{"formula": "tetragonal (P42/nmc) HfO2 with Mg on 3.12% of the cation sites and Ta on 6.25% of the cation sites", "case": "stress-free, one quasi-random Hf29Ta2MgO64 cell", "xc": "r²SCAN+rVV10", "cell volume per cation [Å^3]": 32.95}
{"formula": "SrF2(111) facet", "case": "reaction Sr* + 2 F* + 2 CO(g) → Sr vacancy + SrF2(CO)2(g) at a top Sr atom (originally bonded to 7 F), 1.29 nm² surface cell", "xc": "r²SCAN+rVV10", "remark": "not checked against measurements", "overall reaction energy, normalized per atom removed [eV]": 6.10}
{"formula": "6-coordinate surface site on α-AlF3(01-12)", "case": "ligand transfer F* + GaCl3 → Cl* + GaFCl2, which hands Cl to a top Al atom (originally bonded to 6 F), 1.92 nm² surface cell", "xc": "r²SCAN+rVV10", "new Cl–Al bond length in the product [Å]": 2.14}
{"formula": "α-Al2O3", "sg": "R-3c", "case": "Re on Al's site, charge -1, spin 1/2, about C1 symmetry, nucleus: Al with 6 O at 1.81 to 1.98 Å, 3.47 Å from the atom with the most spin", "xc": "DD-PBE0 on HSE06 geometries", "remark": "the isotropic part lacks core polarization", "isotropic component of the aluminum-27 hyperfine interaction [MHz]": 10.8, "b(²⁷Al) = (A∥ − A_iso)/2 [MHz]": 0.93}